Computed values

MgAl2Se4 [I-42m] by PBEsol -> calculated band gap 2.01 eV
hexagonal Ti3Cu4Ga2 [No. 189] by HSE06 -> calculated band gap 0.00 eV
trigonal InGa2AlSb4 [No. 156] by HSEsol -> calculated band gap 0.52 eV
hexagonal CsCaAt3 [No. 194] by HSE06 -> calculated band gap 3.58 eV